Simulation summary

DFT-HSE06 gives interstitial Ni in α-NbO2 [I41/a] (remark: this charge state isn't settled) a distance from the Ni atom to its nearest neighbour, O (charge +6) of 1.81 Å, a distance from the Ni atom to its nearest neighbour, O (charge +2) of 1.94 Å and a distance from the Ni atom to its nearest neighbour, O (charge 0) of 1.91 Å.
DFT-HSE06 predicts that interstitial Ni in ZrSiO4 [I41/amd] has a distance from the Ni atom to its nearest neighbour, O (charge +3) of 1.81 Å, a distance from the Ni atom to its nearest neighbour, O (charge +2) of 1.93 Å, a distance from the Ni atom to its nearest neighbour, O (charge +1) of 1.91 Å, a distance from the Ni atom to its nearest neighbour, O (charge 0) of 1.86 Å and a distance from the Ni atom to its nearest neighbour, O (charge -2) of 1.95 Å.